formula	space group	method	result
ordered Ba0.5Sr0.5Cu5	Pmmm, No. 47	DFT-r2SCAN	imaginary part of the interband dielectric function at 3 eV 7.1; imaginary part of the interband dielectric function at 5 eV 4.9
Ba2SrYO4	P2/m, No. 10	DFT-r2SCAN	imaginary part of the interband dielectric function at 3 eV 0.38; imaginary part of the interband dielectric function at 5 eV 1.1
La4O3N	Pm-3m, No. 221	DFT-r2SCAN	imaginary part of the interband dielectric function at 3 eV 1.6; imaginary part of the interband dielectric function at 5 eV 2.3
Mg4PdAl	I422	DFT-r2SCAN	imaginary part of the interband dielectric function at 0.5 eV 130; imaginary part of the interband dielectric function at 0.75 eV 74; imaginary part of the interband dielectric function at 1 eV 45; imaginary part of the interband dielectric function at 1.25 eV 41; imaginary part of the interband dielectric function at 1.5 eV 24; imaginary part of the interband dielectric function at 2 eV 15